Simulation summary

Crystal, Space group, Functional, Result
InIr2La2, Immm, r2SCAN, minimum Ir–Ir interatomic distance 2.69 angstrom; Ir–In nearest-neighbor distance 2.79 angstrom; La–Ir nearest-neighbor distance 3.11 angstrom
CoO3Rb2, Cmce, r2SCAN+U, Co–O nearest-neighbor distance 1.75 angstrom; Rb–O nearest-neighbor distance 2.86 angstrom
CeH2HoI4, P-6m2, r2SCAN+rVV10, Ce–H nearest-neighbor distance 2.34 angstrom; Ho–H nearest-neighbor distance 2.34 angstrom; Ho–I nearest-neighbor distance 3.12 angstrom; Ce–I nearest-neighbor distance 3.21 angstrom
Au5Hf, C2/m, r2SCAN, minimum Au–Au interatomic distance 2.84 angstrom; Hf–Au nearest-neighbor distance 2.88 angstrom
Ga3Ni3Zn, R-3m, r2SCAN, Ni–Ga nearest-neighbor distance 2.45 angstrom; Ni–Zn nearest-neighbor distance 2.47 angstrom
MgAg2Zn, Imm2, r2SCAN, Ag–Zn nearest-neighbor distance 2.79 angstrom; Mg–Ag nearest-neighbor distance 2.79 angstrom
KPbBi, Imm2, r2SCAN+rVV10, Pb–Bi nearest-neighbor distance 3.19 angstrom; K–Bi nearest-neighbor distance 3.90 angstrom; K–Pb nearest-neighbor distance 3.90 angstrom
Au3Ba2In2, C2/m, r2SCAN, Au–In nearest-neighbor distance 2.75 angstrom; minimum Au–Au interatomic distance 2.78 angstrom; Ba–Au nearest-neighbor distance 3.33 angstrom
CrGdIrO6, P-31c, r2SCAN+U, Ir–O nearest-neighbor distance 1.94 angstrom; Cr–O nearest-neighbor distance 1.95 angstrom; Gd–O nearest-neighbor distance 2.32 angstrom
BeTe (beryllium telluride), R-3m, r2SCAN+rVV10, Be–Te nearest-neighbor distance 2.45 angstrom
Pd2RuTe2, Ibam, r2SCAN, Ru–Te nearest-neighbor distance 2.57 angstrom; Pd–Te nearest-neighbor distance 2.63 angstrom
NaPmMgBr6, P-31c, r2SCAN+rVV10, Mg–Br nearest-neighbor distance 2.68 angstrom; Pm–Br nearest-neighbor distance 2.87 angstrom; Na–Br nearest-neighbor distance 2.96 angstrom
CrK2S4, Pnma, r2SCAN+rVV10, Cr–S nearest-neighbor distance 2.06 angstrom; K–S nearest-neighbor distance 3.10 angstrom
Pt2B, P21/c, r2SCAN, Pt–B nearest-neighbor distance 2.17 angstrom
AgCaScTe3, P21/m, r2SCAN+rVV10, Ag–Te nearest-neighbor distance 2.75 angstrom; Sc–Te nearest-neighbor distance 2.94 angstrom; Ca–Te nearest-neighbor distance 3.20 angstrom
Ca2P3Pd4, I-4m2, r2SCAN, Pd–P nearest-neighbor distance 2.29 angstrom; Ca–P nearest-neighbor distance 3.09 angstrom
CoCuFrS2, I-4m2, r2SCAN, Co–S nearest-neighbor distance 2.35 angstrom; Cu–S nearest-neighbor distance 2.35 angstrom; Fr–S nearest-neighbor distance 3.66 angstrom
FeNb, R-3m, r2SCAN, minimum Fe–Fe interatomic distance 2.44 angstrom; minimum Nb–Nb interatomic distance 2.55 angstrom; Nb–Fe nearest-neighbor distance 2.59 angstrom
ordered BaAg2Sn1.5Ge0.5, P-4m2, r2SCAN, Ag–Ge nearest-neighbor distance 2.79 angstrom; Ag–Sn nearest-neighbor distance 2.79 angstrom; Ba–Ag nearest-neighbor distance 3.66 angstrom
GaHf2V3, R-3m, r2SCAN, minimum V–V interatomic distance 2.59 angstrom; V–Ga nearest-neighbor distance 2.63 angstrom; Hf–Ga nearest-neighbor distance 3.04 angstrom
Ce3SbSe2, P-3m1, r2SCAN+rVV10, Ce–Se nearest-neighbor distance 3.03 angstrom; Ce–Sb nearest-neighbor distance 3.16 angstrom
K2Pb2SSe2, C2/m, r2SCAN+rVV10, Pb–Se nearest-neighbor distance 2.78 angstrom; Pb–S nearest-neighbor distance 2.82 angstrom; K–S nearest-neighbor distance 3.11 angstrom
C7H5F2NO, P21, r2SCAN+rVV10, H–N nearest-neighbor distance 1.02 angstrom; C–H nearest-neighbor distance 1.08 angstrom; C–O nearest-neighbor distance 1.23 angstrom; C–F nearest-neighbor distance 1.35 angstrom; minimum C–C interatomic distance 1.38 angstrom
In6ScY, P4/mmm, r2SCAN, minimum In–In interatomic distance 3.17 angstrom; Sc–In nearest-neighbor distance 3.17 angstrom; Y–In nearest-neighbor distance 3.22 angstrom
Li4MnO6W, C2, r2SCAN+U, W–O nearest-neighbor distance 1.92 angstrom; Li–O nearest-neighbor distance 2.04 angstrom; Mn–O nearest-neighbor distance 2.13 angstrom
PdAgAl2, P4/mmm, r2SCAN, Pd–Al nearest-neighbor distance 2.64 angstrom; Ag–Al nearest-neighbor distance 2.76 angstrom
La2O2S, P63/mmc, r2SCAN, La–O nearest-neighbor distance 2.42 angstrom; La–S nearest-neighbor distance 3.08 angstrom
ordered Ba0.125Sr0.875, P-6m2, r2SCAN, minimum Sr–Sr interatomic distance 4.31 angstrom; Ba–Sr nearest-neighbor distance 4.35 angstrom
ordered Hf0.75Zr0.125Ti0.125, Amm2, r2SCAN, Hf–Ti nearest-neighbor distance 3.09 angstrom; minimum Hf–Hf interatomic distance 3.10 angstrom; Zr–Ti nearest-neighbor distance 3.10 angstrom
CaSn3S4, Cmmm, r2SCAN, Ca–S nearest-neighbor distance 2.86 angstrom; Sn–S nearest-neighbor distance 2.90 angstrom
TaNb2Te2Se4, P3m1, r2SCAN+rVV10, Nb–Se nearest-neighbor distance 2.62 angstrom; Ta–Te nearest-neighbor distance 2.77 angstrom
AcIn2PuTe4, P2/m, r2SCAN+rVV10, Pu–Te nearest-neighbor distance 3.18 angstrom; Ac–Te nearest-neighbor distance 3.30 angstrom; In–Te nearest-neighbor distance 3.36 angstrom